Simulation summary

According to r2SCAN+rVV10, the (100) surface of SbAsTe3 (C2/m) has an ionization energy of 4.8 eV. According to r2SCAN+rVV10, a (110)-oriented surface of half-Heusler ZnLiAs (F-43m, #216) has an ionization energy of 4.1 eV. According to r2SCAN+rVV10, the (101) surface of SrYCuS3 (Pnma) has an ionization energy of 4.7 eV. At the r2SCAN+rVV10 level, a (11-1)-oriented surface of CdC2O4 (P21/c, #14) shows an ionization energy of 7.2 eV. At the DFT-r2SCAN level, a (001)-oriented surface of UMgPb2O6 (P21/c, #14) shows an ionization energy of 5.5 eV. According to r2SCAN+rVV10, a (112)-oriented surface of In2SbAs (P-4m2, #115) has an ionization energy of 4.9 eV. At the r2SCAN+rVV10 level, the (011) surface of PbCl2-type ThS2 (Pnma) shows an ionization energy of 6.0 eV. At the DFT-r2SCAN level, a (101)-oriented surface of PbO2 (Pnma, #62) shows an ionization energy of 8.1 eV. According to r2SCAN+rVV10, a (0001)-oriented surface of InGeS (R-3m, #166) has an ionization energy of 5.7 eV. According to DFT-r2SCAN, a (10-14)-oriented surface of SmKO2 (R-3m, #166) (remark: 4f levels left out) has an ionization energy of 4.0 eV. According to r2SCAN+rVV10, a (100)-oriented surface of PON (I212121, #24) has an ionization energy of 8.7 eV. At the r2SCAN+rVV10 level, the (0001) surface of BiSiTe3 (P-31m) shows an ionization energy of 5.3 eV. At the DFT-r2SCAN level, the (010) surface of Ga4As2O9 (Pbam) shows an ionization energy of 6.7 eV. At the r2SCAN+U level, a (010)-oriented surface of NiZnSi2O6 (C2/c, #15) shows an ionization energy of 7.2 eV. At the DFT-r2SCAN level, a (001)-oriented surface of monoclinic Bi2Te4O11 shows an ionization energy of 5.6 eV. According to DFT-r2SCAN, a (001)-oriented surface of Cr2MnS4 (C2/m, #12) has an ionization energy of 5.6 eV. According to DFT-r2SCAN, a (10-2)-oriented surface of NaVO2(SeO4)·H2O (P21/c, #14) has an ionization energy of 8.0 eV. According to DFT-r2SCAN, a (01-12)-oriented surface of ZnBaO2 (P3121, #152) has an ionization energy of 4.5 eV. At the DFT-r2SCAN level, a (001)-oriented surface of K2NiF4-type ZrBa2O4 shows an ionization energy of 3.9 eV. According to DFT-r2SCAN, a (10-14)-oriented surface of VCaO2 (R-3m, #166) has an ionization energy of 1.5 eV. According to DFT-r2SCAN, the (0001) surface of Ca5Ta4O15 (P-3c1) has an ionization energy of 5.9 eV. At the DFT-r2SCAN level, a (010)-oriented surface of wolframite-type NbScO4 shows an ionization energy of 7.3 eV. According to DFT-r2SCAN, a (10-2)-oriented surface of WBaN3 (P21/c, #14) has an ionization energy of 3.3 eV. At the DFT-r2SCAN level, the (112) surface of SrGa2S4 (Fddd) shows an ionization energy of 5.6 eV. At the r2SCAN+U level, a (100)-oriented surface of alpha-Mn2GeO4 shows an ionization energy of 4.4 eV. At the r2SCAN+rVV10 level, a (010)-oriented surface of beta-VLi3O4 shows an ionization energy of 6.5 eV. According to r2SCAN+D4, the (0001) surface of PtS2 (R-3m) has an ionization energy of 6.2 eV. At the DFT-r2SCAN level, a (111)-oriented surface of AgCaPO4 (Cmcm, #63) shows an ionization energy of 5.1 eV. At the DFT-r2SCAN level, a (101)-oriented surface of Zn2SiS4 (I-42m, #121) shows an ionization energy of 6.5 eV. At the DFT-r2SCAN level, the (10-2) surface of Na2Zn2O3 (P21/c) shows an ionization energy of 3.8 eV. According to DFT-r2SCAN, the (100) surface of Cd2HfO4 (C2/m) has an ionization energy of 6.0 eV. According to DFT-r2SCAN, a (20-21)-oriented surface of SnSi3O8 (P3221, #154) has an ionization energy of 7.5 eV.